{"formula": "bismuth telluride Bi3Te4", "sg": "R-3m", "xc": "r²SCAN+rVV10", "net magnetization [μB per atom]": 0.00}